First-principles data

Nb2ScKO6 (Amm2); PBE; calculated density 4.604 g/cm³; nearest-neighbor distance averaged over all atoms 2.086 Å; lattice constant a 8.001 Å; lattice parameter b 5.574 Å; length of lattice vector c 5.918 Å; mean Nb-site bond distance (CN = 6) 2.028 Å
Pb4As2O (I4/mmm); LDA; calculated band gap 0.00 eV